First-principles data

crystal; space group; case; theory; remark; result
Lu2O7V2; #2; temperature: 300, mass of: Lu, mass: 114.8; Boltzmann equation in r²SCAN+U, with Lu's mass set to 114.8; without scattering by spins; "lattice thermal conductivity along the b axis at 300 K (BTE, r2SCAN+U) with the atomic mass of one element modified 6.47 W/(m K); lattice thermal conductivity along the c axis at 300 K (BTE, r2SCAN+U, one element's mass altered) 6.46 W/(m K)"
Mg2Ni2O9Ta2; #165; temperature: 300, grain: 50, mass of: Ta, mass: 41.5; Boltzmann equation in r²SCAN+U, with Ta's mass set to 41.5; without scattering by spins; "lattice thermal conductivity along the b axis at 300 K (BTE, r2SCAN+U) with the atomic mass of one element modified 8.30 W/(m K); lattice thermal conductivity along the c axis at 300 K (BTE, r2SCAN+U, one element's mass altered) 8.20 W/(m K); κ_l,avg (grain size 50 nm, T = 300 K, BTE/r2SCAN+U, mass of one species changed) 4.45 W/(m K)"